| crystal | space group | system | theory | result |
|---|---|---|---|---|
| cubic lithium zinc antimonide | - | H in an interstitial position | r2SCAN, against HSE06's band edges | EC − ED 1.09 eV; energy of the defect's acceptor level (E_VBM = 0) 0.05 eV; ionization energy of the deepest defect level, measured from the nearer band edge 0.05 eV; defect formation energy of interstitial hydrogen in the +1 charge state for EF at the top of the valence band 1.84 eV |
| Li2FeAlO4 | C2221 | - | r2SCANh | calculated Eg (direct) 4.20 eV; volumetric mass density 3.06 g/cm^3; formation energy with respect to competing phases 43 meV/atom |
| tetragonal Mg2CoGa2 | I4/mmm | - | DFT (r2SCAN) | bulk modulus K 72 GPa |
| BiInO3 | Pnma | - | r2SCAN+rVV10 | magnetic moment 0.0 μB per atom |